Calculated properties

Compound; Symmetry; System; Method; Result
rhombohedral Ti3MgN4; R-3m; spin-orbit: if heavy; DFT (r2SCAN); "electron-phonon resistivity at room temperature along the direction of highest conductivity 55.85 uOhm cm; electrical resistivity anisotropy ratio (max/min) 1.79; phonon-limited resistivity at 77 K from the Ziman formula (r2SCAN, including any spin-orbit correction) 6.51 uOhm cm; relative increase in electron-phonon resistivity with temperature at room temperature in r²SCAN (spin-orbit correction included, if any) 0.420 % per K; Drude relaxation time at room temperature (r2SCAN, with any spin-orbit correction) 5.4 fs; bare plasma frequency from the r2SCAN functional, after any correction for spin-orbit effects 3.72 eV"
rhombohedral In3Cu4DyO8; R-3m; -; r²SCAN+U; atomic volume 14 Å³ per atom
tetragonal Zn4Ag8La; I4/mmm; -; DFT (r2SCAN); bulk modulus B 94 GPa
orthorhombic CdMgP8; C2221; -; r²SCAN+rVV10; atomic volume 20 Å³ per atom